| Crystal | Symmetry | Case | Functional | Result |
|---|---|---|---|---|
| Sr2Zn3(PO4)2(TeO3)2 | P21/c | mobile electrons | HSE06+SOC | 300 K Seebeck coefficient when doped to 1e+18 carriers per cubic centimeter -548 uV/K; 300 K Seebeck coefficient when doped to 1e+19 carriers per cubic centimeter -351 uV/K; 300 K Seebeck coefficient when doped to 1e+20 carriers per cubic centimeter -162 uV/K; 300 K Seebeck coefficient when doped to 1e+21 carriers per cubic centimeter -47 uV/K |
| titanium tin oxide TiSn7O16 | Immm | mobile electrons | r2SCAN+SOC | 300 K Seebeck coefficient when doped to 1e+18 carriers per cubic centimeter -327 uV/K; 300 K Seebeck coefficient when doped to 1e+19 carriers per cubic centimeter -146 uV/K; 300 K Seebeck coefficient when doped to 1e+20 carriers per cubic centimeter -45 uV/K; 300 K Seebeck coefficient when doped to 1e+21 carriers per cubic centimeter -23 uV/K |
| NaClO4·2H2O | P-1 | mobile electrons | r2SCAN+SOC | 300 K Seebeck coefficient when doped to 1e+18 carriers per cubic centimeter -424 uV/K; 300 K Seebeck coefficient when doped to 1e+19 carriers per cubic centimeter -232 uV/K; 300 K Seebeck coefficient when doped to 1e+20 carriers per cubic centimeter -79 uV/K |
| Cs2Te | Pnma | holes | HSE06+SOC | 300 K Seebeck coefficient when doped to 1e+18 carriers per cubic centimeter 567 uV/K; 300 K Seebeck coefficient when doped to 1e+19 carriers per cubic centimeter 372 uV/K; 300 K Seebeck coefficient when doped to 1e+20 carriers per cubic centimeter 197 uV/K; 300 K Seebeck coefficient when doped to 1e+21 carriers per cubic centimeter 74 uV/K |